Computed values

compound; theory; remark; Allen-Feldman thermal conductivity at 300 K [W/(m K)]; thermal diffusivity at 300 K [mm²/s]
amorphous Si0.8Ca0.2OxNy (N/(N+O) = 0.44); r2SCAN+rVV10; "a learned potential made the glass; this method failed its lab check; its conductivities tend to be low"; 0.995; 0.501